Calculations on neutral antisite In on the Pd sublattice (InPd) in HfPd$_{2}$In [P4/mmm] (32-atom cell, from the pure elements) with WC (remark: doubtful: it includes the strain energy of another functional's geometry) yield a defect formation energy of 1.45 eV.